DFT results

Within GGA-PBEsol, PtLaSb in P$\bar{6}$m2, no. 187 is found to have an elastic-constant Debye temperature T$_D$ of 203.9 K. BAlAsN in P3m1, no. 156 was studied in DFT-LDA, where its elastic-constant Debye temperature T$_D$ equals 716.0 K. ReO3-type WO$_3$ was studied in r2SCAN meta-GGA, where its elastic-constant Debye temperature T$_D$ equals 610.5 K. When WO3 (phase not stated) is measured, the Debye temperature is 380 K (1 to 55 K, calorimetric, heat capacity). alpha-PbO2-type SnO$_2$ in Pbcn, no. 60 was studied in PET-OMat-S+D3(BJ) (machine-learned potential), where its elastic-constant Debye temperature T$_D$ equals 491.7 K. As measured, SnO2 (rutile, P42/mnm) has a Debye temperature of 554.8 K (298 K, from elastic constants, Hill average of measured single-crystal constants).